vdW-DF3-opt2 run on GaAs finished: TO phonon at Γ = 256 cm⁻¹ [experiment: zone-centre TO phonon = 273 cm⁻¹ (zinc blende, infrared lattice spectra)]
r2SCAN run on Mo2Bi2O9 (space group P2_1/c, No. 14) (remark: the highest polar mode's) finished: TO phonon at Γ = 922 cm⁻¹
B3LYP run on B2 TlBr (remark: negative for an imaginary frequency, so the structure is unstable in this method) finished: TO phonon at Γ = -21.5 cm⁻¹ [experiment: zone-centre TO phonon = 43 cm⁻¹ (table mostly at 300 K)]
MS2 run on fluorite CdF2 finished: TO phonon at Γ = 221 cm⁻¹ [experiment: zone-centre TO phonon = 202 cm⁻¹ (fluorite, single crystal, 295 K)]
r2SCAN+D3 run on rutile MnF2 (remark: D3 may have made this false; the highest polar mode's) finished: TO phonon at Γ = 372 cm⁻¹
r2SCAN run on wittichenite (Cu3BiS3) (remark: the highest polar mode's) finished: TO phonon at Γ = 346 cm⁻¹
r2SCAN run on tetragonal Na3PS4 (space group P-42_1c, No. 114) (remark: the highest polar mode's) finished: TO phonon at Γ = 556 cm⁻¹
PBEsol run on delafossite InCuO2 (space group R-3m, No. 166) (remark: the highest polar mode's) finished: TO phonon at Γ = 617 cm⁻¹